Computed values

amorphous InGaZnO4 (cooled at 3 K/ps), O vacancy (charge +1; the missing O was bonded to 1 Ga and 2 Zn; nearest metals Ga at 1.5 Å, Zn at 2.0 Å, Zn at 2.0 Å, Ga at 2.9 Å and Ga at 3.0 Å)
functional: LAK on r2SCAN geometries
remark: not checked against measurements; a learned potential made the glass; this form is never the stable one in HSE06
overall ESR hyperfine broadening from In, Ga and H nuclei (standard deviation σ): 83.0 mT
overall ESR hyperfine broadening from In, Ga and H nuclei (standard deviation σ, single dominant nucleus excluded): 18.0 mT
PR_spin (fraction of cell, ≈170 atoms): 0.044